a-HfO2 with an OH site density of 6.7 sites/nm², reaction [C6H13S]* + Hf(NMe2)4 → NMe2* + [C6H13S]Hf(NMe2)3 (Hf(NMe2)4 = tetrakis(dimethylamido)hafnium) at a full inhibitor layer of hexanethiol (bound by HexSH + OH* → C6H13S* + H2O; 4.2 per nm²), less one molecule per cell,, 1.19 nm² slab cell, gas phase at 10 Pa | transition-state theory on ωB97M-V//r2SCAN+rVV10 (remark: not checked against measurements; from a constrained structure, not a true saddle; in the adsorbed product the ligand only bridges to the surface; one patch of a glass that a learned potential made; the constraint may raise the top; with estimated vibrations) | log10 of the reverse rate constant in s⁻¹ (250 °C) 9.2
CuAu-I ordered InGaAs2 in P-4m2, Hf on Ga's site, In and Ga in alternate (001) planes (the real alloy is mostly random), charge +1, atom: In with 4 As at 2.62 to 2.66 Å, 4.2 Å from the defect | r2SCAN ΔSCF (remark: such values missed their lab check, which had only other elements; one k-point can split like atoms by about 0.3 eV) | core-level In 3d binding-energy shift (relative to the perfect crystal) 0.26 eV | initial-state part of the In 3d shift (relative to the perfect crystal) 0.26 eV | final-state (screening) part of the In 3d shift (relative to the perfect crystal) 0.00 eV
dissociation of H from adsorbed AlH2(N(CH3)2), leaving AlH(N(CH3)2)* with H* also adsorbed, on the Al/Ir-terminated (110) facet of IrAl | optB88-vdW//rev-vdW-DF2 (remark: this method puts whole depositions too far uphill; a bond is so stretched that an adsorbate may be little more than its pieces) | reaction energy (each species adsorbed separately) -0.22 eV
amorphous indium-zinc oxide (2:1 In:Zn), metal with a share of the trapped electrons at interstitial H (charge -1; with two electrons trapped on metals) | r2SCAN ΔSCF (remark: not checked against measurements; a learned potential made the glass; most sites may ionize in a larger cell; some sites aren't minima in HSE06; most sites include a lasting rearrangement of the glass; most sites are probably less stable than at charge +1) | scatter (1σ) of the core-level In 3d binding-energy shift (over 13 sites where that is In) 0.21 eV
amorphous oxide with a metal composition of In:Ga:Zn = 2:1:2, O atom (neighbours Ga at 1.90 Å (which has 3 O), In at 2.21 Å (5 O), In at 2.35 Å (6 O), In at 2.41 Å (6 O); 2.64 Å from the defect) at interstitial H (charge -1; as H on metal; nearest metals Ga at 1.6 Å, Ga at 2.1 Å, Zn at 2.9 Å, Ga at 3.2 Å and Ga at 3.2 Å) | HSE06 on r2SCAN geometries (remark: such values missed their lab check; a learned potential made the glass; usually not the lowest form at this charge) | quadrupole coupling C_Q of ¹⁷O -3.72 MHz | field-gradient asymmetry η 0.17
H-passivated Si(001)-(2×1) with +3.0% biaxial in-plane strain, reaction SiCl2(g) + H* → SiHCl2* (insertion in a surface bond) at a surface Si atom, 2.51 nm² simulation cell | ωB97M-V//r2SCAN+rVV10 (remark: not checked against measurements) | adsorption energy before reaction (negative if bound) -0.64 eV | reaction energy (from the separated reactants to the product) -1.85 eV
Sc-doped wurtzite AlN with Sc on 33.3% of cation sites, filling adjacent (0001) planes one after another, relaxed lattice, Al32Sc16N48 simulation cell, single ferroelectric domain | DFT (PBEsol) | piezoelectric constant d33 12.1 pm/V | piezoelectric constant d31 -4.9 pm/V | piezoelectric constant d15 -5.6 pm/V | piezoelectric constant d33,f of a clamped film (along c) 7.07 pm/V
ZrN in Fm-3m, no. 225, unsupported 0.69-nm-thick nanosheet with (100) faces, made, 3 ML, T = 300 K, I ∥ [001] | PBEsol on rescaled r2SCAN geometries (remark: not checked against measurements) | ballistic conductance per width (Fermi level shifted by -0.2 eV) 7.40 G₀/nm | ballistic conductance per width (Fermi level shifted by -0.1 eV) 7.91 G₀/nm | ballistic conductance per width (Fermi level shifted by +0.1 eV) 8.19 G₀/nm | ballistic conductance per width (Fermi level shifted by +0.2 eV) 8.10 G₀/nm
Ca2Pd3Ge in R-3m, r2SCAN structure | LAK + Boltzmann transport with a constant mean free path (remark: the same calculation in r2SCAN missed its lab check; a component's sign depends on the scattering that is assumed) | ordinary weak-field Hall coefficient at 295 K (negative if electron-like) (field along a) -2.91 ×10⁻¹⁰ m³/C | ordinary weak-field Hall coefficient at 295 K (negative if electron-like) (field along c) 1.45 ×10⁻¹⁰ m³/C | ordinary weak-field Hall coefficient at 295 K (negative if electron-like) (averaged over directions) -1.46 ×10⁻¹⁰ m³/C
an adlayer of SiF on Pt(111), 1.29 nm² cell | r2SCAN+rVV10//rev-vdW-DF2 (remark: the surface itself rearranges; at best metastable in rev-vdW-DF2; may be far too high, as forms that rebuild the surface were set aside) | mean formation energy per adsorbate (9.3 per nm², against HF(g), SiH4(g) and H2(g)) -3.16 eV | mean formation energy per adsorbate (10.1 per nm², against HF(g), SiH4(g) and H2(g)) -2.98 eV
wurtzite-type AlN(0001) layer contacted on both sides by grounded VN(110) electrodes, 8 cation planes thick, rock-salt VN strained to fit the film, abrupt single-domain model, at the interface that the polarization points away from | r2SCAN+rVV10 (remark: not checked against measurements; the electrode is strained by up to 7.3%; an electrode reconstructed) | areal density of contacts from the film's N to the electrode's V 14.4 per nm² | shortest length of contacts from the film's N to the electrode's V 2.01 Å | mean length of contacts from the film's N to the electrode's V 2.16 Å | areal density of contacts from the film's Al to the electrode's V 19.2 per nm² | shortest length of contacts from the film's Al to the electrode's V 2.61 Å | mean length of contacts from the film's Al to the electrode's V 2.96 Å
amorphous In-Ga oxide (In:Ga = 1:1), O atom (bonded to 1 In and 2 Ga; to 2 In and 2 Ga without the defect; 3.35 Å from the defect) at interstitial H (charge +1; as a hydroxyl; nearest metals In at 2.7 Å, In at 2.7 Å, Ga at 2.8 Å, In at 2.8 Å and In at 2.9 Å) | LAK on r2SCAN geometries (remark: such values missed their lab check; a learned potential made the glass; includes a lasting rearrangement of the glass) | quadrupole coupling C_Q of ¹⁷O 3.79 MHz